Task: estimate the r2SCAN result for a •Si≡SiO2 dangling-bond center close to the interface between SiO2 and (110)-oriented Si0.75Ge0.25 biaxially strained to Si (1.4 Å into the amorphous SiO2 from interface 1, total charge 0, reaction: Si• + NH3 → Si-NH2 + H) (remark: one path at one site in one model; the bonds that change differ from those named; the released atom ends up bonded, not free; only one step of a longer route, starting from an intermediate; not checked against measurements).
Answer: energy of the transition state relative to the neutral dangling bond alone and NH3 in the gas 0.30 eV